PBEsol gives monoclinic AlInTe3 (Cc) a computed smallest direct gap of 1.073 eV.
HSE06 gives the (110) orthorhombic AuCaSrN surface (Cmcm) (slab thickness = 10.8 Å) a computed smallest direct gap of 0.589 eV.